Calculated properties

r2SCAN meta-GGA run on amorphous Ga₂O₃, Ga atom (bonded to 5 O; 3.41 Å from the defect) at interstitial H (charge -1; as a hydroxyl; nearest metals Ga at 2.4 Å, Ga at 2.5 Å, Ga at 2.6 Å, Ga at 2.6 Å and Ga at 2.9 Å) (remark: not checked against measurements; a learned potential made the glass; metals trap two of the electrons; includes a lasting rearrangement of the glass; without the cell's charged background, about 0.2 eV higher per unit of positive charge; with the core hole its sign may differ) finished: initial-state contribution to the Ga 1s binding energy shift from the average over Ga atoms in the defect-free film = 0.18 eV, initial-state Ga 1s core-level binding energy shift relative to the same atom in the defect-free structure = 0.11 eV
r2SCAN meta-GGA run on amorphous Ga-Zn oxide (Ga:Zn = 2:1), Ga atom (bonded to 5 O; 2.77 Å from the defect) at interstitial H (charge -1; as a hydroxyl; nearest metals Ga at 2.5 Å, Zn at 2.5 Å, Zn at 2.5 Å, Zn at 2.6 Å and Ga at 2.7 Å) (remark: not checked against measurements; a learned potential made the glass; metals trap two of the electrons; includes a lasting rearrangement of the glass; without the cell's charged background, about 0.2 eV higher per unit of positive charge; with the core hole its sign may differ) finished: initial-state contribution to the Ga 1s binding energy shift from the average over Ga atoms in the defect-free film = 0.18 eV, initial-state Ga 1s core-level binding energy shift relative to the same atom in the defect-free structure = 0.09 eV
r2SCAN meta-GGA run on amorphous ternary oxide containing gallium and zinc in a mole ratio of 1 to 1, Ga atom (bonded to 5 O; 2.62 Å from the defect) at interstitial H (charge +1; as a hydroxyl; nearest metals Zn at 2.3 Å, Ga at 2.3 Å, Zn at 2.4 Å, Ga at 2.6 Å and Ga at 2.6 Å) (remark: not checked against measurements; a learned potential made the glass; without the cell's charged background, about 0.2 eV higher per unit of positive charge; with the core hole its sign may differ) finished: initial-state contribution to the Ga 1s binding energy shift from the average over Ga atoms in the defect-free film = 0.15 eV, initial-state Ga 1s core-level binding energy shift relative to the same atom in the defect-free structure = 0.07 eV
r2SCAN meta-GGA run on amorphous ternary oxide containing indium and gallium in a mole ratio of 1 to 1, Ga atom (bonded to 5 O; 3.43 Å from the defect) at an O vacancy holding one H (charge +1; as H on metal; the missing O was bonded to 2 In and 2 Ga; nearest metals Ga at 2.1 Å, In at 2.2 Å, Ga at 2.4 Å, In at 2.9 Å and In at 3.4 Å) (remark: not checked against measurements; a learned potential made the glass; the structure isn't a minimum in HSE06; without the cell's charged background, about 0.2 eV higher per unit of positive charge; with the core hole its sign may differ) finished: initial-state contribution to the Ga 1s binding energy shift from the average over Ga atoms in the defect-free film = 0.35 eV, initial-state Ga 1s core-level binding energy shift relative to the same atom in the defect-free structure = 0.10 eV
r2SCAN meta-GGA run on amorphous indium gallium zinc oxide with an atomic ratio of In:Ga:Zn = 1:2:1, Ga atom (bonded to 6 O; to 4 O without the defect; 3.70 Å from the defect) at interstitial H (charge -1; as H on metal; nearest metals Ga at 1.6 Å, Zn at 2.2 Å, Zn at 2.6 Å, Ga at 3.1 Å and Ga at 3.2 Å) (remark: not checked against measurements; a learned potential made the glass; usually not the lowest form at this charge; includes a lasting rearrangement of the glass; without the cell's charged background, about 0.2 eV higher per unit of positive charge; with the core hole its sign may differ) finished: initial-state contribution to the Ga 1s binding energy shift from the average over Ga atoms in the defect-free film = -0.25 eV, initial-state Ga 1s core-level binding energy shift relative to the same atom in the defect-free structure = 0.36 eV
r2SCAN meta-GGA run on amorphous In-Ga oxide (In:Ga = 1:2), Ga atom (bonded to 4 O; to 5 O without the defect; 2.32 Å from the defect) at an O vacancy (charge +2; the missing O was bonded to 2 In and 2 Ga; nearest metals Ga at 2.3 Å, In at 2.4 Å, Ga at 2.4 Å, In at 2.4 Å and Ga at 3.3 Å) (remark: not checked against measurements; a learned potential made the glass; without the cell's charged background, about 0.2 eV higher per unit of positive charge; with the core hole its sign may differ) finished: initial-state contribution to the Ga 1s binding energy shift from the average over Ga atoms in the defect-free film = -0.12 eV, initial-state Ga 1s core-level binding energy shift relative to the same atom in the defect-free structure = 0.01 eV
r2SCAN meta-GGA run on amorphous indium gallium zinc oxide with an atomic ratio of In:Ga:Zn = 1:4:1, Ga atom (bonded to 5 O; to 4 O without the defect; 3.88 Å from the defect) at an O vacancy holding two H (charge 0; as two H on metals; the missing O was bonded to 3 Ga; nearest metals Ga at 2.1 Å, Ga at 2.3 Å, Ga at 2.9 Å, Zn at 3.0 Å and Ga at 3.2 Å) (remark: not checked against measurements; a learned potential made the glass; includes a lasting rearrangement of the glass; with the core hole its sign may differ) finished: initial-state contribution to the Ga 1s binding energy shift from the average over Ga atoms in the defect-free film = -0.36 eV, initial-state Ga 1s core-level binding energy shift relative to the same atom in the defect-free structure = -0.05 eV